Calculated properties

[RPBE ΔSCF on r2SCAN+rVV10 geometries] pristine W(110), surface W atom (bonded to 10 W, and to 3 C of the adsorbate; 0.1 Å above the adsorbate-free surface's top heavy atom) beside intact adsorbed pyridine, coverage 0.88 per nm² (remark: its lab check passed, but had no case like this): core-level W 4f7/2 binding energy (from the Fermi level, calibrated to one measured line) = 31.24 eV, core-level W 4f7/2 binding-energy shift (relative to the substrate's own line) = -0.15 eV